compound	symmetry	system	functional	result
HgZnTe2	Cm	-	LDA	volume 30.1 Å³ per atom
BeGaAlSe₄	I4̄	(001)-plane biaxial strain: -0.8%	PET-OMAD-S (machine-learned potential)	energy relative to the unstrained cell 0.632 meV/atom; mean in-plane stress, positive in tension -0.583 GPa
HfPt₃B	Pm3̄m	at the lattice parameters of HfRh₃B	HSE06	lowest optical phonon at the zone centre (negative if imaginary) -101.1 cm⁻¹
Ba₂ZrTiN₄	I4̄	-	PET-OMAD-S (machine-learned potential)	lowest optical phonon at the zone centre (negative if imaginary) 91.53 cm⁻¹